First-principles data

ZrTiSnO6 [P4_2nm]
functional: r²SCAN
remark: signs depend on the cell's orientation
Pockels coefficient r33: -3.13 pm/V
Pockels coefficient r13: -2.58 pm/V
Pockels coefficient r51: -2.07 pm/V

CuAlTeSe [Cc]
functional: r²SCAN
remark: signs depend on the cell's orientation
Pockels coefficient r42: -1.57 pm/V
Pockels coefficient r51: 1.50 pm/V
Pockels coefficient r23: -1.39 pm/V
Pockels coefficient r13: 1.35 pm/V
Pockels coefficient r53: 1.05 pm/V
Pockels coefficient r31: 0.68 pm/V